Computed values

According to RPBE, one adsorbed Ag atom on an Ru(10$\bar{1}$0) substrate (remark: the same calculation in r2SCAN+rVV10 missed its lab check on barriers; the program warned about an electronic state; the slab's magnetism may be an artefact) has an adatom migration barrier for hopping in the most favourable direction of 0.125 eV and a second-lowest directional hopping barrier for surface diffusion of 0.447 eV. At the RPBE level, one adsorbed Ga atom on an Au(111) substrate (remark: the same calculation in r2SCAN+rVV10 missed its lab check on barriers) shows an adatom migration barrier for hopping in the most favourable direction of 0.053 eV and a surface exchange barrier of 0.231 eV. According to DFT-PBEsol, a single W atom adsorbed on the Cu(100) surface at 1/4 ML S coverage (remark: not checked against measurements; the adatom is metastable, as it's lower once it enters or rearranges the surface; it may sink or react before it hops; the added element's arrangement is assumed) has an adatom migration barrier for hopping in the most favourable direction of 1.202 eV. According to RPBE, one adsorbed Fe atom on an W(100) substrate (remark: the same calculation in r2SCAN+rVV10 missed its lab check on barriers) has an adatom migration barrier for hopping in the most favourable direction of 1.082 eV, a second-lowest directional hopping barrier for surface diffusion of 1.082 eV and a surface exchange barrier of 1.682 eV. At the r²SCAN+rVV10 level, a single In adatom on bare AlN(10-10) (remark: this method missed its lab check on barriers) shows an adatom migration barrier for hopping in the most favourable direction of 0.115 eV and a second-lowest directional hopping barrier for surface diffusion of 0.901 eV. At the rev-vdW-DF2 level, a single Hf adatom on TiN(111), with a full layer of NH in the places of the next N (remark: the same calculation in r2SCAN+rVV10 missed its lab check on barriers; the adatom is metastable, as it's lower once it enters or rearranges the surface; it has partly or wholly broken a bond of the surface; an idealized termination) shows an adatom migration barrier for hopping in the most favourable direction of 1.493 eV. According to r²SCAN+rVV10, one adsorbed N atom on an Mo(100) substrate (remark: this method missed its lab check on barriers; probably depends on the cell's size; the slab's magnetism may be an artefact) has an adatom migration barrier for hopping in the most favourable direction of 1.129 eV. At the rev-vdW-DF2 level, an isolated Al adatom on the bare GaAs(110) surface (remark: the same calculation in r2SCAN+rVV10 missed its lab check on barriers) shows an adatom migration barrier for hopping in the most favourable direction of 0.199 eV and a second-lowest directional hopping barrier for surface diffusion of 0.598 eV.